Simulation summary

crystal	case	theory	remark	quadrupole coupling C_Q of ¹⁷O [MHz]
amorphous InGaZnO4 of low density (5.24 g/cm³)	O atom (bonded to 2 Ga and 1 Zn; 3.71 Å from the defect) at interstitial H (charge +1; as a hydroxyl; nearest metals Ga at 2.5 Å, Zn at 2.5 Å, Zn at 2.9 Å, In at 3.1 Å and In at 3.4 Å)	LAK on r2SCAN geometries	such values missed their lab check; a learned potential made the glass	3.43